First-principles data

a collision-limit estimate on ωB97M-V//PBE0-D3(BJ) gives the gas-phase reaction HfBr4 → HfBr3 + Br (remark: not checked against measurements) a log10 of an upper bound on the high-pressure rate constant in s⁻¹ (200 °C) of -29.1, a log10 of an upper bound on the high-pressure rate constant in s⁻¹ (300 °C) of -21.0 and a log10 of an upper bound on the high-pressure rate constant in s⁻¹ (400 °C) of -15.3. a collision-limit estimate on CCSD(T)//PBE0-D3(BJ) predicts that the gas-phase reaction GaCl3(PH3) → GaCl3 + PH3 (remark: not checked against measurements) has a log10 of an upper bound on the high-pressure rate constant in s⁻¹ (200 °C) of 10.0, a log10 of an upper bound on the high-pressure rate constant in s⁻¹ (300 °C) of 11.2 and a log10 of an upper bound on the high-pressure rate constant in s⁻¹ (400 °C) of 12.1. a collision-limit estimate on r2SCAN-D4//PBE0-D3(BJ) gives the gas-phase reaction [CaI2]2 → 2 CaI2 (remark: not checked against measurements) a log10 of an upper bound on the high-pressure rate constant in s⁻¹ (200 °C) of -3.6, a log10 of an upper bound on the high-pressure rate constant in s⁻¹ (300 °C) of 0.1 and a log10 of an upper bound on the high-pressure rate constant in s⁻¹ (400 °C) of 2.6. a collision-limit estimate on ωB97M-V//PBE0-D3(BJ) predicts that the gas-phase reaction GeH3Me → GeH3 + Me (remark: not checked against measurements) has a log10 of an upper bound on the high-pressure rate constant in s⁻¹ (200 °C) of -17.7, a log10 of an upper bound on the high-pressure rate constant in s⁻¹ (300 °C) of -11.5 and a log10 of an upper bound on the high-pressure rate constant in s⁻¹ (400 °C) of -7.1.